First-principles data

iron arsenide (Fe₂As) [P4/nmm]
functional: r²SCAN
mass density: 7.39 g cm⁻³
cohesive energy: 4.10 eV per atom
total DOS at the Fermi energy: 0.43 per eV per atom

Mn₂SeTe [R3m]
functional: r²SCAN
E_f: -0.7 eV per atom

rubidium lead selenide (Rb₂Pb₂Se₃) [R3]
functional: r2SCAN+rVV10
E_f: -0.9 eV per atom

Li2CrN2 [P42/nmc]
functional: r²SCAN
mass density: 3.32 g cm⁻³
signed distance to the hull of all other phases (positive above): 199 meV per atom
cohesive energy: 3.85 eV per atom
total DOS at the Fermi energy: 0.16 per eV per atom

Au₃C₆CdKN₆ [C2]
functional: r²SCAN
E_f: 0.1 eV per atom

SrMg [Pm-3m]
functional: GGA-PBE
magnetic moment: 0.0 μB per atom

NaCo2(PO4)2 [P1]
functional: r²SCAN
mass density: 3.34 g cm⁻³
signed distance to the hull of all other phases (positive above): 53 meV per atom
cohesive energy: 5.05 eV per atom

KCaNi2H6 [Fm-3m]
functional: r²SCAN
calculated VBM–CBM gap: 0.0 eV

intermetallic Li₄YAl₈ [I4/mmm]
functional: GGA-PBE
E_f: -0.2 eV per atom

Na3Ni3PtO8 [C2/m], start: HSE06
functional: G0W0@HSE06
Eg (G0W0/HSE06): 1.74 eV
smallest direct QP gap between same-spin bands from one-shot GW on HSE06: 2.15 eV
splitting between majority- and minority-spin conduction band edges in HSE06-based G0W0: 0.58 eV
exchange splitting of the valence band maximum from G0W0 on top of HSE06: 0.16 eV

CCr₃F₃O [Imm2]
functional: r2SCAN+rVV10
volume per atom: 11 Å^3/atom

BaZn2Ge2 [I4/mmm]
functional: r2SCAN+rVV10
magnetic moment: 0.0 μB per atom